Calculated properties

Task: estimate the HSE06 result for the Se_Si defect in silicon-I.
Answer: zero-phonon energy for electron capture at a centre of charge +2 0.65 eV

Task: estimate the RPBE//rev-vdW-DF2 result for formation of NH2* and HF* from NH3* and F* on Al-terminated γ-TiAl(110) (remark: a lower minimum lies just before the saddle).
Answer: energy barrier measured from the isolated adsorbed reactants 1.47 eV

Q: What does r²SCAN with semicore states give for an O atom (bonded to 3 In and 1 Zn at 2.11 to 2.30 Å) in amorphous InZnO_x (In/Zn = 1/1) (quenched structure 2, no defects) (remark: such values missed their lab check; a learned potential made the glass)?
A: The ¹⁷O quadrupolar coupling constant C_Q is 2.62 MHz.

Q: What does HSE06 give for the Mg_Hf–Cu_i center in monoclinic hafnia (P21/c) (minimum-energy configuration at every charge state) (remark: not checked against measurements)?
A: The (1+/0) donor level above the valence band is 1.13 eV, the pressure coefficient of the (+1/0) charge transition level with respect to the valence band edge is 0 meV/GPa and the pressure coefficient of E_C − ε(+1/0) is 0 meV/GPa.

Q: What does scalar-relativistic r²SCAN give for an isolated pair of neutral Ca and Ti atoms (lowest electronic state found, the interaction energy over the bare nuclei's repulsion) (remark: not checked against measurements)?
A: The screening function φ(0.5 Å) is 0.0713, the screening function φ(0.6 Å) is 0.0506 and the screening function φ(0.7 Å) is 0.0351.

Q: What does PBEsol + Landauer transport give for an interstitial carbon impurity at the [1-10]-axis (112) symmetric tilt boundary in θ-CuAl2 (GB solute coverage = 1.21 atoms nm⁻²) (remark: the same calculation in r2SCAN missed its lab check on pure metals' clean boundaries; may include another fault beside the boundary; a lower structure may exist; may not be converged)?
A: The solute-induced increase in specific grain boundary resistance is 0.196 fΩ m², the ASR (area-specific resistance) is 0.712 fΩ m², the average reflection probability R is 42.2 % and the ballistic Landauer conductance per unit area is 0.5936 ×10¹⁵ S/m².

Q: What does PBE0-D3(BJ) give for the gas-phase reaction WO(OiPr)4 → W(O)H(OiPr)3 + Me2CO (remark: not checked against measurements)?
A: The enthalpy of reaction at 298 K is 149.5 kJ/mol and the ΔS of reaction at T = 298 K and p = 1 bar is 200 J/(mol K).

Task: estimate the PBEsol result for Pca2₁ HfO2 with 3.12% Mg on cation sites, compensated by vacancies on 1.56% of O sites (biaxially strained (-1%) (001) film, one Hf31MgO63 special quasi-random supercell, monodomain state, direction 1 the long axis and direction 3 the polar axis, with P measured from fluorite) (remark: not checked against measurements).
Answer: C11 410 GPa, C22 392 GPa, C33 402 GPa, C23 139 GPa, C13 129 GPa and C12 171 GPa

Task: estimate the rev-vdW-DF2 result for COOH* → CO2* + H* on the Sc/Si-terminated ScSi(010) surface (lattice constants c < a < b).
Answer: O-H separation at the saddle point for the dissociating bond 1.26 Å, absolute value of the transition-state imaginary frequency, frozen slab 1390 1/cm, q_Bader(ads) at the TS -1.19 e and zero-point vibrational energy correction to the forward reaction barrier -0.20 eV

Task: estimate the LAK with a full core hole on r²SCAN geometries result for an O atom (neighbours In at 2.15 Å (which has 5 O), In at 2.15 Å (5 O), In at 2.18 Å (5 O), In at 2.41 Å (5 O)) in amorphous In2O3 (quenched sample no. 2, free of defects, convolved with a 1 eV broadening function, energies calibrated on the observed peak of ZnO) (remark: such values missed their lab check; a learned potential made the glass).
Answer: O K-edge absorption onset at a cross section of 0.25 Mb 531.18 eV, O K-edge XAS intensity-weighted average energy (IWAE, 528–548 eV) 538.52 eV, O K-edge NEXAFS peak position (1st of 3) 532.8 eV, O K-edge absorption peak energy (2nd of 3 peaks) 537.9 eV and O K-edge absorption peak energy (3rd of 3 peaks) 544.4 eV

Q: What does transition-state theory with Eckart tunneling on ωB97M-V//ωB97X-D3(BJ) give for the gas-phase reaction Hf(MeCp)2(CH3)2 + Si(OH)(NH2)3 → Hf(OSi(NH2)3)(MeCp)(CH3)2 + MeCpH (second reactant: a molecular model of a silanol on nitride; surface modeled: silicon nitride; MeCpH: 1-methylcyclopentadiene) (remark: not checked against measurements; part of the path wasn't followed, so the barrier may be higher)?
A: The log10 of the high-pressure-limit rate constant (cm³ molecule⁻¹ s⁻¹) at 100 °C is -24.6, the log10 of the high-pressure-limit rate constant (cm³ molecule⁻¹ s⁻¹) at 200 °C is -23.0, the log10 of the high-pressure-limit rate constant (cm³ molecule⁻¹ s⁻¹) at 300 °C is -21.9 and the log10 of the high-pressure-limit rate constant (cm³ molecule⁻¹ s⁻¹) at 400 °C is -21.1.

Task: estimate the r²SCAN+rVV10 result for InCl3 adsorbed on bare Mo(110) (coverage 0.89 per nm², reacted: split into In (on Mo) and 3 × Cl (on Mo), 3 In-Cl bonds opened) (remark: this method missed its lab check; counts from the monomer, though the vapour can be largely dimers).
Answer: reaction energy for chemisorption from the gas, with reaction at the surface (negative = exothermic) -6.41 eV

Q: What does optB88-vdW//rev-vdW-DF2 give for an adlayer of atomic C on Rh(211) (1.07 nm² cell) (remark: the surface itself rearranges; at best metastable in rev-vdW-DF2)?
A: The average formation energy per adsorbate at a coverage of 15.9 nm⁻², relative to gas-phase CH4 and H2 is 2.07 eV.

Q: What does RPBE give for a single W adatom on W(110), with half a layer of O in threefold hollows (2×1) (allowing chemical reaction with the surface) (remark: the same calculation in r2SCAN+rVV10 missed its lab check; it reacts with the surface, and a lower structure may well be missing)?
A: The energy required to remove the adatom from the surface to vacuum as a free atom is 5.46 eV.

Q: What does ωB97M-V//r²SCAN+rVV10 give for the ligand transfer O* + Hacac → O-H* + acac*, which hands acac to a top Al atom (originally bonded to 3 O) on bare amorphous Al2O3 (1.11 nm² cell) (remark: not checked against measurements; one patch of a glass that a learned potential made)?
A: The pre-reaction adsorption energy, negative for a bound state is -1.95 eV, the energy of the product relative to the separated reactants is -2.82 eV and the reaction energy (from the separated reactants to the product, in the surface's lowest form found) is -3.22 eV.

Task: estimate the r²SCAN+rVV10 result for the band of the bend of OH bonded to Hf and Si (mixed with the Si-O stretch of O bonded to Hf and Si; the higher in wavenumber of 2 such; one mode per cell) at the reacting site before the step O-H* + (O)2HfCl2* → (O)3HfCl* + HCl (earlier: HfCl4 binds at O-H and loses Cl as HCl, then the grafted group loses Cl as HCl to another O-H) on a-SiO2 surface at a coverage of 4.1 OH/nm² (in-plane cell area of 1.5 nm²) (remark: one small patch, and a learned potential made the glass).
Answer: participation of the named motion in the band 55 %